CrFeCoGa in F-43m (on the lattice of CrFeCoSi) was studied in OFR2 (remark: doubtful), where its N(E) within ~0.2 eV of E_F equals 0.339 states/eV per atom, its average Fermi velocity equals 1.871 10⁵ m/s, its spin polarization ratio near the Fermi energy equals 49.29 % and its maximum atom-resolved spin moment equals 2.592 μB.